Simulation summary

B2GP-PLYP-D3(BJ)//ωB97X-D3(BJ) predicts that the gas-phase dissociation SnF4(NH3) → SnF3(NH3) + F (remark: not checked against measurements) has a bond dissociation energy at 0 K of 4.75 eV.

RPBE//rev-vdW-DF2 predicts that the surface reaction SiHCl$_{2}$(a) → SiHCl(a) + Cl(a) on the Si termination of HfSi(210) (unit cell axes b < c < a) has a forward barrier E$_{a}$,fwd, referenced to the adsorbed reactant of 0.12 eV.